Computed values

LDA run on orthorhombic GeSc2SeTe3 [Imm2] finished: atomic volume = 26 A^3/atom
GFN1-xTB (tight binding) run on R8 germanium [R-3] finished: incompressibility = 60 GPa [experimental value: Ge (4-coordinated, Fd-3m): bulk modulus 75 GPa]
SCAN run on SnSi3 [P3m1], on the lattice of GeSi3 finished: DOS within ~0.2 eV of EF = 0.064 states/eV per atom
r2SCAN run on tetragonal Ga4Sn3Pb [I-42m] (remark: doubtful) finished: DOS within ~0.2 eV of EF = 0.466 states/eV per atom
LAK run on tetragonal ordered GaP0.8As0.2 [I-4m2] finished: CBM effective mass = 0.25 mₑ
PET-MAD-S 1.6+D3(BJ) (machine-learned potential) run on 2H-SnS2 [P-3m1], +4.5% shear strain between [11-20] and [1-100] finished: strain energy = 6.335 meV atom⁻¹, τ_shear = 1.969 GPa
PBEsol run on tetragonal WCrO6 [P4/mmm] finished: enthalpy of formation = -1.7 eV per atom
PBEsol+U run on orthorhombic MgZnSeTe [Pmm2], +0.5% biaxial strain in the (001) plane finished: strain energy = 0.192 meV atom⁻¹, direction-averaged in-plane stress σip (positive for tension) = 0.263 GPa
PBEsol run on orthorhombic Au2Ta2P3Cl3 [Amm2] finished: enthalpy of formation = -0.4 eV per atom
PBEsol run on rhombohedral Be3Ti [R-3m], +1.6% uniaxial strain along [11-20] finished: atomic volume = 10 A^3/atom
PET-MAD-S 1.6+D3(BJ) (machine-learned potential) run on O3-NaScO2 [R-3m], +2.4% uniaxial strain along [0001], other dimensions held finished: lowest q = 0 optical phonon frequency ν_opt (minus sign if imaginary) = 165.5 cm-1
PBE run on monoclinic MnFe2Ni3 [P2/m], +1% biaxial strain in the (001) plane finished: magnetic moment per atom = 1.8 μB/atom
PBE run on orthorhombic WCoB [Pnma] finished: enthalpy of formation = -0.4 eV per atom
MACE-MPA-0 (machine-learned potential) run on B2 TiRu, at 6 GPa (remark: without LO-TO splitting) finished: highest Γ-point phonon frequency = 222 cm-1
GFN1-xTB (tight binding) run on rhombohedral ordered Sn0.5Ge0.5 [R3m] finished: atomic volume = 29 A^3/atom
PBEsol run on cubic Ni3Pt [Pm-3m], on the lattice of Ni3Fe finished: incompressibility = 366 GPa